Q: What does transition-state theory on PBEsol give for an isolated Au adatom on monolayer WS₂ under 1.5% biaxial tensile strain (remark: the same calculation in r2SCAN+rVV10 missed its lab check on barriers; the prefactor is assumed, and may be tenfold off; only a scale, as the barrier is under 3 kT)?
A: The site-to-site jump frequency per path along the easiest direction at 25 °C is 4.4e+12 s⁻¹, the site-to-site jump frequency per path along the easiest direction at 100 °C is 5.9e+12 s⁻¹, the site-to-site jump frequency per path along the easiest direction at 250 °C is 8.9e+12 s⁻¹ and the site-to-site jump frequency per path along the easiest direction at 400 °C is 1.2e+13 s⁻¹.

Task: estimate the transition-state theory on RPBE with r²SCAN+rVV10's prefactor result for an isolated cobalt adatom on the (111) surface of gold subjected to 1.5% tensile biaxial strain (remark: not checked against measurements; only a scale, as the barrier is under 3 kT).
Answer: site-to-site jump frequency per path along the easiest direction at 100 °C 2.7e+11 s⁻¹, site-to-site jump frequency per path along the easiest direction at 250 °C 5.4e+11 s⁻¹ and site-to-site jump frequency per path along the easiest direction at 400 °C 8e+11 s⁻¹

Task: estimate the transition-state theory on PBEsol with r²SCAN+rVV10's prefactor result for a Sn adatom on Ag(100) (remark: the same calculation in r2SCAN+rVV10 missed its lab check on barriers).
Answer: site-to-site jump frequency per path along the easiest direction at 25 °C 60 s⁻¹, site-to-site jump frequency per path along the easiest direction at 100 °C 8100 s⁻¹, site-to-site jump frequency per path along the easiest direction at 250 °C 2.1e+06 s⁻¹ and site-to-site jump frequency per path along the easiest direction at 400 °C 4.7e+07 s⁻¹

Task: estimate the transition-state theory on r²SCAN+rVV10 result for a single Co adatom on Cu(100) with Pd in a quarter of its top layer (remark: not checked against measurements; the added element's arrangement is assumed).
Answer: site-to-site jump frequency per path along the easiest direction at 25 °C 52 s⁻¹, site-to-site jump frequency per path along the easiest direction at 100 °C 8000 s⁻¹, site-to-site jump frequency per path along the easiest direction at 250 °C 2.5e+06 s⁻¹ and site-to-site jump frequency per path along the easiest direction at 400 °C 5.9e+07 s⁻¹

Task: estimate the transition-state theory on r²SCAN+rVV10 result for a single Fe adatom on Ta(100) (remark: this method missed its lab check on barriers; functionals disagree on its spin).
Answer: site-to-site jump frequency per path along the easiest direction at 25 °C 1.8e-09 s⁻¹, site-to-site jump frequency per path along the easiest direction at 100 °C 3.7e-05 s⁻¹, site-to-site jump frequency per path along the easiest direction at 250 °C 3.1 s⁻¹ and site-to-site jump frequency per path along the easiest direction at 400 °C 1600 s⁻¹

Q: What does transition-state theory on PBEsol with r²SCAN+rVV10's prefactor give for an isolated Ru adatom on monolayer WSe₂ under 3% biaxial tensile strain (remark: the same calculation in r2SCAN+rVV10 missed its lab check on barriers)?
A: The site-to-site jump frequency per path along the easiest direction at 25 °C is 1.7e-07 s⁻¹, the site-to-site jump frequency per path along the easiest direction at 100 °C is 0.0015 s⁻¹, the site-to-site jump frequency per path along the easiest direction at 250 °C is 47 s⁻¹ and the site-to-site jump frequency per path along the easiest direction at 400 °C is 15000 s⁻¹.

Q: What does transition-state theory on PBEsol with r²SCAN+rVV10's prefactor give for an isolated tantalum adatom on the (0001) surface of ruthenium subjected to 3% tensile biaxial strain (remark: not checked against measurements)?
A: The site-to-site jump frequency per path along the easiest direction at 25 °C is 8300 s⁻¹, the site-to-site jump frequency per path along the easiest direction at 100 °C is 400000 s⁻¹, the site-to-site jump frequency per path along the easiest direction at 250 °C is 3.4e+07 s⁻¹ and the site-to-site jump frequency per path along the easiest direction at 400 °C is 3.9e+08 s⁻¹.

Q: What does transition-state theory on HSE06//r²SCAN+rVV10 with r²SCAN+rVV10's prefactor give for a Ti monomer on bare InP(110) (remark: the same calculation in r2SCAN+rVV10 missed its lab check on barriers; the adatom is metastable, as it's lower once it enters or rearranges the surface; it lies within the top layers, so is no ordinary adatom; assumes that the spin changes freely along the path)?
A: The site-to-site jump frequency per path along the easiest direction at 25 °C is 14000 s⁻¹, the site-to-site jump frequency per path along the easiest direction at 100 °C is 840000 s⁻¹, the site-to-site jump frequency per path along the easiest direction at 250 °C is 9e+07 s⁻¹ and the site-to-site jump frequency per path along the easiest direction at 400 °C is 1.2e+09 s⁻¹.

Q: What does transition-state theory on r²SCAN+rVV10 with PBEsol's prefactor give for a F adatom on Pd(100) (remark: this method missed its lab check on barriers; the slab's magnetism may be an artefact; only a scale, as the barrier is under 3 kT)?
A: The site-to-site jump frequency per path along the easiest direction at 25 °C is 1.5e+12 s⁻¹, the site-to-site jump frequency per path along the easiest direction at 100 °C is 1.9e+12 s⁻¹, the site-to-site jump frequency per path along the easiest direction at 250 °C is 2.6e+12 s⁻¹ and the site-to-site jump frequency per path along the easiest direction at 400 °C is 3.1e+12 s⁻¹.

Q: What does transition-state theory on PBEsol give for an isolated Zn adatom on fully H-terminated diamond(111), one H per top C atom (remark: the same calculation in r2SCAN+rVV10 missed its lab check on barriers; a barrier under about 0.01 eV isn't resolved; the prefactor is assumed, and may be tenfold off; only a scale, as the barrier is under 3 kT)?
A: The site-to-site jump frequency per path along the easiest direction at 25 °C is 5.7e+12 s⁻¹, the site-to-site jump frequency per path along the easiest direction at 100 °C is 7.3e+12 s⁻¹, the site-to-site jump frequency per path along the easiest direction at 250 °C is 1e+13 s⁻¹ and the site-to-site jump frequency per path along the easiest direction at 400 °C is 1.4e+13 s⁻¹.

Task: estimate the transition-state theory on RPBE with PBEsol's prefactor result for a single Co adatom on the Mo(110) surface alloy with 25 at.% Mn in the outermost layer (remark: not checked against measurements; the added element's arrangement is assumed).
Answer: site-to-site jump frequency per path along the easiest direction at 25 °C 26000 s⁻¹, site-to-site jump frequency per path along the easiest direction at 100 °C 1e+06 s⁻¹, site-to-site jump frequency per path along the easiest direction at 250 °C 7.1e+07 s⁻¹ and site-to-site jump frequency per path along the easiest direction at 400 °C 7.3e+08 s⁻¹

Task: estimate the transition-state theory on PBEsol with r²SCAN+rVV10's prefactor result for a Pb adatom on Rh(100) (remark: the same calculation in r2SCAN+rVV10 missed its lab check on barriers).
Answer: site-to-site jump frequency per path along the easiest direction at 25 °C 630 s⁻¹, site-to-site jump frequency per path along the easiest direction at 100 °C 49000 s⁻¹, site-to-site jump frequency per path along the easiest direction at 250 °C 7e+06 s⁻¹ and site-to-site jump frequency per path along the easiest direction at 400 °C 1.1e+08 s⁻¹

Q: What does transition-state theory on RPBE with PBEsol's prefactor give for a Pd adatom on Zr(0001) (remark: the same calculation in r2SCAN+rVV10 missed its lab check on barriers; the program warned about an electronic state; the slab's magnetism may be an artefact)?
A: The site-to-site jump frequency per path along the easiest direction at 25 °C is 4.8e+08 s⁻¹, the site-to-site jump frequency per path along the easiest direction at 100 °C is 2.7e+09 s⁻¹, the site-to-site jump frequency per path along the easiest direction at 250 °C is 2e+10 s⁻¹ and the site-to-site jump frequency per path along the easiest direction at 400 °C is 5.9e+10 s⁻¹.

Task: estimate the transition-state theory on RPBE with PBEsol's prefactor result for a Pt adatom on Hf(0001) (remark: the same calculation in r2SCAN+rVV10 missed its lab check on barriers; the slab's magnetism may be an artefact).
Answer: site-to-site jump frequency per path along the easiest direction at 25 °C 990000 s⁻¹, site-to-site jump frequency per path along the easiest direction at 100 °C 1.8e+07 s⁻¹, site-to-site jump frequency per path along the easiest direction at 250 °C 5.2e+08 s⁻¹ and site-to-site jump frequency per path along the easiest direction at 400 °C 3.3e+09 s⁻¹

Task: estimate the transition-state theory on PBEsol result for a single Au adatom on monolayer MoS2 under 3% of biaxial tension (remark: the same calculation in r2SCAN+rVV10 missed its lab check on barriers; the prefactor is assumed, and may be tenfold off; only a scale, as the barrier is under 3 kT).
Answer: site-to-site jump frequency per path along the easiest direction at 25 °C 1.3e+12 s⁻¹, site-to-site jump frequency per path along the easiest direction at 100 °C 2.2e+12 s⁻¹, site-to-site jump frequency per path along the easiest direction at 250 °C 4.5e+12 s⁻¹ and site-to-site jump frequency per path along the easiest direction at 400 °C 7e+12 s⁻¹

Task: estimate the transition-state theory on RPBE with r²SCAN+rVV10's prefactor result for a W monomer on bare TaC(100) (remark: the same calculation in r2SCAN+rVV10 missed its lab check on barriers).
Answer: site-to-site jump frequency per path along the easiest direction at 25 °C 230000 s⁻¹, site-to-site jump frequency per path along the easiest direction at 100 °C 6.8e+06 s⁻¹, site-to-site jump frequency per path along the easiest direction at 250 °C 3.3e+08 s⁻¹ and site-to-site jump frequency per path along the easiest direction at 400 °C 2.9e+09 s⁻¹